First-principles data

Compound  Space group  Functional  ε′(633 nm)  ε2 at 633 nm
Ba2PtSi  R3m  r2SCAN+rVV10  -5.9  8.9
intermetallic Hf2PdGa  P4/mmm  r²SCAN  -0.18  19